DFT results

formula & symmetry & system & theory & remark & DOS near E$_{F}$ (about ±0.4 eV) [states/eV per atom] \\
\hline
WN & P6$_{3}$mc & - & GGA-PBE & - & 0.655 \\
VNbC2 & R-3m & neutral V-on-Nb antisite, 28-atom cell & LAK & - & 0.451 \\
CdZrNi$_{2}$In & Cmmm & - & LDA & doubtful: the average over energy may be far from the value at the Fermi level itself, and can even change the other way & 0.581 \\
Cs$_{4}$PBr & R$\bar{3}$m & neutral Cs monovacancy (next to 1 Br, 6 Cs and 3 P), 24-atom supercell & LDA & - & 0.395 \\